First-principles data

[MACE-MPA-0 (machine-learned potential)] CrNbP in P-62m: softest optical mode frequency at q = 0 (negative if unstable) = 142.5 cm⁻¹
[vdW-DF2] CuCa2LiO4 in P4/mmm: softest optical mode frequency at q = 0 (negative if unstable) = 129.4 cm⁻¹
[PET-OMat-S (machine-learned potential)] Al6Ni5 in Immm: softest optical mode frequency at q = 0 (negative if unstable) = 135.1 cm⁻¹
[PET-OMAD-S (machine-learned potential)] RuZr2Hf3N6 in P3m1: softest optical mode frequency at q = 0 (negative if unstable) = -139.9 cm⁻¹
[MACE-MPA-0 (machine-learned potential)] ZnPbMg2S4 in P3m1: softest optical mode frequency at q = 0 (negative if unstable) = 13.85 cm⁻¹
[PET-OMat-S (machine-learned potential)] Pt9FeCr2 in P4/mmm: softest optical mode frequency at q = 0 (negative if unstable) = 58.40 cm⁻¹
[MACE-MPA-0 (machine-learned potential)] SnSc2O in P63/mmc: softest optical mode frequency at q = 0 (negative if unstable) = 58.03 cm⁻¹
[MACE-MPA-0 (machine-learned potential)] InRuNi2C in P4/mmm: softest optical mode frequency at q = 0 (negative if unstable) = 53.83 cm⁻¹